[LAK] cubic ordered Ta₀.₅Nb₀.₅ [Pm-3m, No. 221] (remark: doubtful: it includes the strain energy of another functional's geometry): energy of mixing from Nb and Ta in the Im-3m structure = 8.969 meV/atom